First-principles data

gas-phase reaction ZnFCl → ZnF + Cl by a collision-limit estimate on PBE0-D3(BJ) (remark: not checked against measurements) => log10 of the upper limit to the high-pressure-limit rate constant (s⁻¹) at 200 °C -29.8, log10 of the upper limit to the high-pressure-limit rate constant (s⁻¹) at 300 °C -21.7, log10 of the upper limit to the high-pressure-limit rate constant (s⁻¹) at 400 °C -16.1